the (10-10) CsVI3 surface (P63/mmc) (thickness t = 13.8 Å) was studied in r²SCAN+D3(BJ)-ATM (remark: not the ground state), where its E_surf equals 0.1 J/m².
Within r²SCAN+rVV10, the (110) surface of NaCuC2 (P4/mmm) (15.8 Å film) (remark: doubtful: it includes the strain energy of another functional's geometry) is found to have an E_surf of 0.3 J/m².
the (110) CaPtAl4 surface (Cmcm) (thickness t = 8.1 Å) was studied in vdW-DF-cx (remark: doubtful: it includes the strain energy of another functional's geometry), where its E_surf equals 1.5 J/m².
the (010) CaPtAl surface (Pbcm) (thickness t = 11.3 Å) was studied in r2SCAN meta-GGA, where its E_surf equals 1.4 J/m².